Calculated properties

crystal	case	theory	remark	average cation Bader charge in cation layer 25 [e]
a shorted capacitor of tetragonal (P4mm) PbTiO3 (001) between RuO2-ended SrRuO3(001) electrodes	25 cation planes thick, ending in PbO, cubic perovskite SrRuO3 strained to fit the film, abrupt single-domain model, planes counted from the interface that the polarization points away from	r2SCAN+rVV10	not checked against measurements	1.42